Calculated properties

HSE06 (partly with r²SCAN force constants) + T-matrix run on beta-Si3N4, B dopant on a N site (B_N), 2c (on the threefold axis) N site, neutral, B relaxed off the site (remark: not checked against measurements; this method makes the pure crystal's conductivity far too high) finished: frequency of resonant phonon scattering = 5.4 THz
HSE06 (partly with r²SCAN force constants) + T-matrix run on wurtzite GaN in P63mc, Cl on N's site, charge +2 (remark: not checked against measurements; the defect's scattering is probably a little low; a weak resonance can come from the cell's size) finished: frequency of resonant phonon scattering = 3.3 THz